* cubic wolfram (W) [Im-3m], [100] compression with full transverse and shear relaxation: RPBE (remark: not checked against measurements) ideal strength in compression (first peak of true stress vs. strain) 44.7 GPa, engineering compressive strain at the ideal compressive strength 10.9 %
* trigonal silicon(IV) oxide (SiO2) [P3121], alpha-quartz, compressed in the [0001] direction with the remaining stresses relaxed to zero: r2SCAN meta-GGA (remark: not checked against measurements; in r2SCAN an instability sets in before the peak) ideal strength in compression (first peak of true stress vs. strain) 16.2 GPa, engineering compressive strain at the ideal compressive strength 19 %, σ_ideal/E 0.155
* rhombohedral lithium metatantalate (LiTaO3) [R3c], LiNbO3-type phase, compressed in the [10-10] direction under uniaxial stress conditions: r2SCAN meta-GGA (remark: not checked against measurements; in r2SCAN an instability sets in before the peak) ideal strength in compression (first peak of true stress vs. strain) 55.3 GPa, engineering compressive strain at the ideal compressive strength 21 %, σ_ideal/E 0.257
* monoclinic hafnium(IV) oxide (HfO2) [P21/c], baddeleyite cell with a < b < c and monoclinic angle 100°, compressed in the [001] direction, free to deform laterally and in shear: RPBE (remark: not checked against measurements; in r2SCAN an instability sets in before the peak) ideal strength in compression (first peak of true stress vs. strain) 68.1 GPa, engineering compressive strain at the ideal compressive strength 24 %
* orthorhombic titanium disilicide (TiSi2) [Fddd], C54 structure, axes b < a < c, in compression along [001], other stresses relaxed: RPBE (remark: not checked against measurements; in r2SCAN an instability sets in before the peak) ideal strength in compression (first peak of true stress vs. strain) 76.5 GPa, engineering compressive strain at the ideal compressive strength 17 %
* rhombohedral lithium metaniobate (LiNbO3) [R3c], LiNbO3-type phase, compressed in the [10-10] direction under uniaxial stress conditions: RPBE (remark: not checked against measurements; in r2SCAN an instability sets in before the peak; the crystal gives way abruptly) ideal strength in compression (first peak of true stress vs. strain) 37.0 GPa, engineering compressive strain at the ideal compressive strength 17.5 %
* cubic iridium (Ir) [Fm-3m], [110] compression with full transverse and shear relaxation: r2SCAN meta-GGA (remark: not checked against measurements; in r2SCAN an instability sets in before the peak) ideal strength in compression (first peak of true stress vs. strain) 193.8 GPa, engineering compressive strain at the ideal compressive strength 17.4 %, σ_ideal/E 0.315
* monoclinic gallium sesquioxide (Ga2O3) [C2/m], β-Ga₂O₃-type cell with a longest and b shortest, β = 104°, compressive strain applied along [100], otherwise stress-free: DFT (PBEsol) (remark: not checked against measurements) ideal strength in compression (first peak of true stress vs. strain) 7.72 GPa, engineering compressive strain at the ideal compressive strength 8.5 %
* cubic aluminium (Al) [Fm-3m], [100] compression with full transverse and shear relaxation: r2SCAN meta-GGA (remark: not checked against measurements) ideal strength in compression (first peak of true stress vs. strain) 9.40 GPa, engineering compressive strain at the ideal compressive strength 11.2 %, σ_ideal/E 0.094
* cubic molybdenum (Mo) [Im-3m], [110] compression with full transverse and shear relaxation: DFT (PBEsol) (remark: not checked against measurements) ideal strength in compression (first peak of true stress vs. strain) 32.5 GPa, engineering compressive strain at the ideal compressive strength 12 %
* CoSi2 [Fm-3m], fluorite-type structure, in compression along [111], other stresses relaxed: RPBE (remark: not checked against measurements; in r2SCAN an instability sets in before the peak) ideal strength in compression (first peak of true stress vs. strain) 53.5 GPa, engineering compressive strain at the ideal compressive strength 18 %
* WSi2 [I4/mmm], C11b structure, in compression along [110], other stresses relaxed: DFT (PBEsol) (remark: not checked against measurements; in r2SCAN an instability sets in before the peak) ideal strength in compression (first peak of true stress vs. strain) 94.9 GPa, engineering compressive strain at the ideal compressive strength 17.1 %
* C [Fd-3m], in compression along [100], other stresses relaxed: DFT (PBEsol) (remark: not checked against measurements) ideal strength in compression (first peak of true stress vs. strain) 208.3 GPa, engineering compressive strain at the ideal compressive strength 28 %
* InP [F-43m], in compression along [110], other stresses relaxed: RPBE (remark: not checked against measurements; in r2SCAN an instability sets in before the peak) ideal strength in compression (first peak of true stress vs. strain) 19.3 GPa, engineering compressive strain at the ideal compressive strength 18.8 %
* NiSi [Pnma], MnP-type structure, axes b < a < c, in compression along [100], other stresses relaxed: RPBE (remark: not checked against measurements; not well converged with the k-mesh, so an early peak may not be real) ideal strength in compression (first peak of true stress vs. strain) 38.6 GPa, engineering compressive strain at the ideal compressive strength 16.5 %
* cubic elemental silicon (Si) [Fd-3m], [110] compression with full transverse and shear relaxation: DFT (PBEsol) (remark: not checked against measurements) ideal strength in compression (first peak of true stress vs. strain) 18.6 GPa, engineering compressive strain at the ideal compressive strength 13 %